DFT results

According to DFT (PBEsol), the (001) facet of Co2PdNi6 (space group C2/m, monoclinic) (film 7.1 angstroms in thickness) has an electronic DOS in a window of about ±0.2 eV centered on the Fermi energy of 1.581 states/eV per atom, a spin polarization near the Fermi level of -77.54 % and a maximum site-projected spin moment of 1.837 μB.
According to MGGAC, the (100) surface of CaPdNiAl5 (space group Imm2) (9.8 Å film) has an electronic DOS in a window of about ±0.2 eV centered on the Fermi energy of 0.461 states/eV per atom.
According to HSE12, a (0001) film of Pt2Cu (about 13 Å thick, with Au for the outermost Pt) has an electronic DOS in a window of about ±0.2 eV centered on the Fermi energy of 0.283 states/eV per atom.
At the r²SCAN+D3(BJ) level, the (10-11) surface of 4H-Ag (space group P63/mmc) (9.0 Å film) shows an electronic DOS in a window of about ±0.2 eV centered on the Fermi energy of 0.289 states/eV per atom.
According to HSE06 hybrid DFT, MoCo5 (space group P-62m, hexagonal) has an electronic DOS in a window of about ±0.2 eV centered on the Fermi energy of 0.464 states/eV per atom, a spin polarization near the Fermi level of -9.16 % and a maximum site-projected spin moment of 2.016 μB.
According to N12, the (100) facet of CuInSn (space group P4/nmm, tetragonal) (film 11.2 angstroms in thickness) (remark: doubtful) has an electronic DOS in a window of about ±0.2 eV centered on the Fermi energy of 0.448 states/eV per atom.
At the HSE06 hybrid DFT level, the (010) surface of Au6Ag5Ge (space group C2/m) (4.3 Å film) shows an electronic DOS in a window of about ±0.2 eV centered on the Fermi energy of 0.309 states/eV per atom.
At the vdW-DF3-opt1 level, TaAu5 (space group C2/m, monoclinic) shows an electronic DOS in a window of about ±0.2 eV centered on the Fermi energy of 0.467 states/eV per atom.
According to BEEF-vdW, the (0001) facet of Ta2Co3Au2 (space group R-3m, rhombohedral) (film 19.9 angstroms in thickness) (remark: doubtful: the cells may be in different spin or electronic states, so their differences needn't come from the stated change) has an electronic DOS in a window of about ±0.2 eV centered on the Fermi energy of 0.844 states/eV per atom.
According to r²SCAN+D3(BJ)-ATM+SOC, the (11-20) facet of Pt2AuZn7 (space group P3m1, trigonal) (film 8.5 angstroms in thickness) has an electronic DOS in a window of about ±0.2 eV centered on the Fermi energy of 0.332 states/eV per atom.
At the r2SCAN meta-GGA level, the (101) facet of FeCu2Al4 (space group I4/mmm, tetragonal) (film 7.6 angstroms in thickness) shows an electronic DOS in a window of about ±0.2 eV centered on the Fermi energy of 0.581 states/eV per atom.
At the BEEF-vdW level, the (101) facet of Nb5Ga3 (space group I4/mcm, tetragonal) (film 9.0 angstroms in thickness) shows an electronic DOS in a window of about ±0.2 eV centered on the Fermi energy of 0.922 states/eV per atom.
At the r²SCAN+D3(BJ) level, an atomically thin sheet of TaMoS4 (space group Pc, monoclinic) (number of layers: 1) shows an electronic DOS in a window of about ±0.2 eV centered on the Fermi energy of 0.454 states/eV per atom.
According to DFT (PBEsol), Mg2YPd4Al (space group R-3m, rhombohedral) has an electronic DOS in a window of about ±0.2 eV centered on the Fermi energy of 0.407 states/eV per atom.
According to HSE06 hybrid DFT, the (10-10) facet of BaY2S3 (space group P-3m1, trigonal) (film 13.8 angstroms in thickness) has an electronic DOS in a window of about ±0.2 eV centered on the Fermi energy of 0.343 states/eV per atom.
According to optB88-vdW, the (100) surface of Mg2LaZn4 (space group I4/mmm) (3.5 Å film) has an electronic DOS in a window of about ±0.2 eV centered on the Fermi energy of 0.841 states/eV per atom.